DFT results

| Compound | System | Theory | Remark | Result |
|---|---|---|---|---|
| substitutional Ga on one Si site 2.5 Å below the Si-terminated (112) surface of tetragonal MoSi2 | - | RPBE on rescaled rev-vdW-DF2 geometries | the same calculation in rev-vdW-DF2 missed its lab check on pure metals | reaction energy of Ga-for-Si substitution by GaH3 gas, with 3/2 H2(g) and solid Si as by-products -0.41 eV; segregation energy relative to the equivalent site 4.4 Å below the surface (negative if this site is favored) 0.07 eV |
| Nb on Ru's site in amorphous Ru50Ta50 | mean over sites | PBEsol on r2SCAN geometries | not checked against measurements; a learned potential made the glass; only 2 sites gave a value | E_sub with μ_Nb and μ_Ru set to the bulk elements 0.59 eV |
| Pt_Mo in Mo3Si(110) (Si-terminated, site depth 1.5 Å) | optimized geometry has Pt off its nominal site | RPBE on rescaled rev-vdW-DF2 geometries | the same calculation in rev-vdW-DF2 missed its lab check on pure metals | ΔE_sub (Pt from Pt(s), Mo to Mo(s)) 0.11 eV; segregation energy relative to the equivalent site 4.1 Å below the surface (negative if this site is favored) -0.96 eV |
| Ga in place of one Ti atom 4.2 Å below the Al-terminated γ-TiAl(110) surface | indices of the four-atom cell | rev-vdW-DF2 | this method missed its lab check on pure metals | reaction energy of Ga-for-Ti substitution by GaH3 gas, with 3/2 H2(g) and solid Ti as by-products -1.44 eV |
| I in place of one Si atom 4.9 Å below the Ni/Si-terminated NiSi(111) surface | axes b < a < c | rev-vdW-DF2 | this method missed its lab check on pure metals | incorporation energy of I in place of Si (I supplied by gaseous HI minus ½ H2, displaced atom going to crystalline Si) 3.27 eV |
| Cu in place of one Ru atom 0.7 Å below the Ru(10-10) surface | - | RPBE on rescaled rev-vdW-DF2 geometries | the same calculation in rev-vdW-DF2 missed its lab check on pure metals | ΔE_sub (Cu from Cu(s), Ru to Ru(s)) 0.22 eV; segregation energy relative to the equivalent site 4.6 Å below the surface (negative if this site is favored) -0.58 eV |
| C substituting for one Si atom at a depth of 2.6 Å in Si/Ti-terminated Ti5Si3(0001) | - | r2SCAN+rVV10 on rescaled rev-vdW-DF2 geometries | the same calculation in rev-vdW-DF2 missed its lab check on pure metals; the slab may have a lower magnetic state | C-on-Si formation energy E_form (chemical potentials: gas-phase CH4 − 2 H2 for C, elemental solid for Si) 3.12 eV; segregation energy relative to the equivalent site 5.1 Å below the surface (negative if this site is favored) -0.07 eV |
| Al in place of one Mo atom in the top plane of the stepped Mo(321) surface | - | RPBE on rescaled rev-vdW-DF2 geometries | the same calculation in rev-vdW-DF2 missed its lab check on pure metals | ΔE_sub (Al from Al(s), Mo to Mo(s)) -1.37 eV; segregation energy relative to the equivalent site 4.0 Å below the surface (negative if this site is favored) -0.87 eV |
| I in place of one Si atom in the top plane of the Si-terminated C54-TiSi2(111) surface | axes a < b < c, I relaxes off the site | BEEF-vdW on rescaled rev-vdW-DF2 geometries | the same calculation in rev-vdW-DF2 missed its lab check on pure metals; the clean surface is partly reconstructed | incorporation energy of I in place of Si (I supplied by gaseous HI minus ½ H2, displaced atom going to crystalline Si) -1.42 eV; segregation energy relative to the equivalent site 4.4 Å below the surface (negative if this site is favored) -4.35 eV |
| Sn in place of one Ir atom 0.8 Å below the Si-terminated IrSi(011) surface | axes b < a < c, Sn relaxes off the site | r2SCAN+rVV10 on rescaled rev-vdW-DF2 geometries | the same calculation in rev-vdW-DF2 missed its lab check on pure metals | formation energy of substitutional Sn on the Ir site (relative to bulk solid α-Sn and Ir) 0.43 eV |
| one Mo atom replacing one Si atom 3.1 Å under the Si-terminated (011) face of PtSi | indexed with b < a < c, Mo off-site after relaxation | RPBE on rescaled rev-vdW-DF2 geometries | the same calculation in rev-vdW-DF2 missed its lab check on pure metals; a host atom moved far off its site | ΔE_sub (Mo from Mo(s), Si to Si(s)) 2.27 eV; segregation energy relative to the equivalent site 5.1 Å below the surface (negative if this site is favored) -0.77 eV |
| In in place of one Ni atom in the top plane of the ferromagnetic Ni(111) surface | - | RPBE on rescaled rev-vdW-DF2 geometries | the same calculation in rev-vdW-DF2 missed its lab check on pure metals | substitution energy ΔE_sub (In source: InH3 gas minus 3/2 H2, Ni sink: bulk ferromagnetic Ni) -2.76 eV; segregation energy relative to the equivalent site 4.0 Å below the surface (negative if this site is favored) -1.48 eV |
| Si_W in W(100) (site depth 3.1 Å) | - | r2SCAN+rVV10 on rescaled rev-vdW-DF2 geometries | the same calculation in rev-vdW-DF2 missed its lab check on pure metals | ΔE_sub (Si from Si(s), W to W(s)) 0.41 eV; segregation energy relative to the equivalent site 4.6 Å below the surface (negative if this site is favored) -0.50 eV |
| Ge substituting for one Al atom in the top layer of Al/Sc-terminated Al3Sc(111) | - | rev-vdW-DF2 | this method missed its lab check on pure metals | ΔE_sub (Ge from Ge(s), Al to Al(s)) -0.50 eV; segregation energy relative to the equivalent site 4.9 Å below the surface (negative if this site is favored) -0.50 eV |
| one Cl atom replacing one Si atom 1.9 Å under the Si-terminated (10-12) face of TaSi2 | optimized geometry has Cl off its nominal site | BEEF-vdW on rescaled rev-vdW-DF2 geometries | the same calculation in rev-vdW-DF2 missed its lab check on pure metals; a host atom moved far off its site; metastable, as a structure with a displaced host atom lies lower | incorporation energy of Cl in place of Si (Cl supplied by gaseous HCl minus ½ H2, displaced atom going to crystalline Si) 2.04 eV; segregation energy relative to the equivalent site 4.2 Å below the surface (negative if this site is favored) -1.59 eV |
| F substituting for one Al atom in the top layer of Al/Co-terminated CoAl(110) | optimized geometry has F off its nominal site | RPBE on rescaled rev-vdW-DF2 geometries | the same calculation in rev-vdW-DF2 missed its lab check on pure metals | incorporation energy of F in place of Al (F supplied by gaseous HF minus ½ H2, displaced atom going to crystalline Al) 1.95 eV; segregation energy relative to the equivalent site 4.1 Å below the surface (negative if this site is favored) -3.57 eV |